Calculated properties

formula  symmetry  functional  result  experimental value
Cs₃Zn₄Sb₅O₁₈  #5  r2SCAN+rVV10  calculated minimum direct band gap 2.66 eV  -
CsLi₂P  #166  r2SCAN meta-GGA  calculated electronic band gap 0.98 eV  -
LiGaS₂  #122  r2SCAN meta-GGA  conduction-band effective mass 0.41 m_e  -
RuVO₂F₆  #4  r2SCAN+U  magnetic moment 0.00 μ_B/atom  -
Ba₂Eu₂ON₂  #139  r2SCAN+rVV10  formation enthalpy -1.15 eV atom⁻¹  -
KErO₂  #166  r2SCAN meta-GGA  mass density 6.37 g/cc; energy relative to competing phases -156 meV atom⁻¹  density 6.25 g/cm³ (α-NaFeO2 type, X-ray density)
BaHfF6  Cmme  HSE06 hybrid DFT  calculated minimum direct band gap 9.57 eV  -
Mo₃TeSe₃  #148  r2SCAN+rVV10  mean atomic volume 22.1 Å3/atom  -